Computed values

Compound & Symmetry & System & Theory & Result \\
\hline
In$_{3}$P$_{2}$Sb (0 1 0) surface & Imm2 & 19.4 Å thick layer & GGA-PBEsol & mean distance to the nearest neighbour 2.581 Å; distance between the film's outermost nuclei 17.70 Å; shortest distance between two atoms 2.533 Å \\
PbSe & - & thin film exposing the (001) face, around 9 Å in thickness & WC & electron affinity 3.79 eV \\